Simulation summary

When interstitial calcium (Caᵢ) in orthorhombic Ba₂CaF₆ (space group Immm, no. 71) (at the allowed chemical potentials that minimize its formation energy) is calculated with r2SCAN with HSE06 band edges, the formation energy with the Fermi level at midgap is -3.24 eV.
When Zr on Sm's site in Sr2SmSbO6 (space group P21/c) (in the growth that favours it most) is calculated with r2SCAN with HSE06 band edges, the charge-state +1 formation energy (EF at the VB maximum) is -2.94 eV and the charge-state -1 formation energy (EF at the VB maximum) is 6.23 eV.
When rhombohedral NaNdSe₂(10-11) surface (space group R-3m, no. 166) (outermost layer a half layer of Na, subsurface Se) is calculated with r2SCAN+rVV10, the specific surface energy is 0.76 J/m2.
When hydrogen in an interstitial position (Hᵢ) in monoclinic Ag₃P₁₁ (space group Cm, no. 8) (at the allowed chemical potentials that minimize its formation energy) is calculated with r2SCAN with HSE06 band edges, the charge-state +1 formation energy (EF at the VB maximum) is 0.69 eV, the charge-state 0 formation energy (EF at the VB maximum) is 1.65 eV and the charge-state -1 formation energy (EF at the VB maximum) is 2.13 eV.
We ran DFT-r2SCAN on a chemically disordered alloy of Bi₀.₁Lu₀.₉VO₄ (space group I4₁/a, no. 88) and found that its mean nearest-neighbour Lu–O distance is 2.32 angstrom and its mean nearest-neighbour Bi–O distance is 2.42 angstrom.
We ran DFT-HSE06 on Na₄Ga₃Ge₃O₁₂Br sodalite(211) surface (outermost layer O (out of NaGaGeO₂), subsurface a half layer of Na, a half layer of O and GaGe, from the bulk band edges) and found that its conduction band minimum below the vacuum level is 3.47 eV.
When the (001) surface of Sr2BiV3O11 (space group P-1) (ending in O over O and SrBiO, from the bulk band edges) is calculated with DFT-HSE06, the ionization potential is 7.02 eV.
We ran DFT-r2SCAN on a chemically disordered alloy of In₄.₅Sc₁.₅WO₁₂ (space group R-3, no. 148) and found that its E_form is -2.33 eV atom⁻¹.
When substitutional niobium on the hafnium site (Nb_Hf) in hexagonal hafnium disulfide (HfS₂) (space group P6₃/mmc, no. 194) is calculated with DFT-HSE06, the charge-state transition level (0/+) referenced to the VBM is 0.94 eV, the charge-state transition level (0/+) under the CBM is 0.94 eV, the charge-state transition level (-/0) referenced to the VBM is 1.64 eV and the charge-state transition level (-/0) under the CBM is 0.24 eV.
When trigonal TiSnS₂ (space group P3m1, no. 156) is calculated with r2SCAN+rVV10, the layer thickness d (between outermost atomic centres) is 5.42 angstrom, the strain ε of the layer when freed from the bulk is 0.9 %, the interlayer distance in the bulk crystal is 8.37 angstrom and the shortest interatomic distance between layers is 3.41 angstrom.
We ran PBE0 on substitutional sulfur on the nitrogen site next to substitutional germanium on the aluminum site (S_N–Ge_Al) in wurtzite aluminum nitride and found that its binding energy (positive = bound) for Ge_Al⁺ + S_N⁺ → (Ge_Al-S_N)²⁺ is -0.66 eV, its binding energy (positive = bound) for Ge_Al⁻ + S_N⁺ → (Ge_Al-S_N)⁰ is 1.10 eV and its binding energy (positive = bound) for Ge_Al⁻ + S_N⁰ → (Ge_Al-S_N)⁻ is 1.10 eV.
When the (100) surface of SrCaCoF7 (space group Pnma) (ending in F over CaF4) is calculated with r2SCAN+U, the displacement of surface fluorine atoms away from the middle of the slab is 0.18 angstrom.
When substitutional phosphorus on the sulfur site (P_S) in hexagonal molybdenum disulfide (MoS₂) (space group P6₃/mmc, no. 194) (at the allowed chemical potentials that minimize its formation energy) is calculated with r2SCAN+rVV10 with HSE06 band edges (remark: The perfect crystal gains by a distortion that a defect or a carrier set off in another calculation, so it is probably unstable at 0 K, and these numbers are for the undistorted form), the charge-state 0 formation energy (EF at the VB maximum) is 1.59 eV and the charge-state -1 formation energy (EF at the VB maximum) is 1.81 eV.
We ran DFT-r2SCAN on substitutional fluorine on the oxygen site (F_O) in wurtzite beryllium oxide and found that its charge-state transition level (-/+) referenced to the VBM is 7.08 eV.
We ran r2SCAN+rVV10 with HSE06 band edges on substitutional manganese on the calcium site (Mn_Ca) in trigonal SrCa₂P₂ (space group P-3m1, no. 164) and found that its unpaired-spin count for q = +2 is 3, its unpaired-spin count for q = +1 is 4 and its unpaired-spin count for q = 0 is 5.
We ran r2SCAN+rVV10 on monoclinic C₆H₈ClCuN₂(20-1) surface (space group C2/c, no. 15) (outermost layer a half layer of H, subsurface NH, C, C, C, H, CuC, 2 H, HCl, CH, C, N, N, C, CH, HCl, 2 H, CuC, H, C, C, C, NH, 4 H and NH) and found that its calculated Eg(surface) is 1.12 eV.